Calculated properties

* Al3PAs2 [I-4m2]: hybrid DFT (HSE06) (remark: without LO-TO splitting) highest phonon wavenumber at q = 0 (without LO–TO splitting) 438 cm⁻¹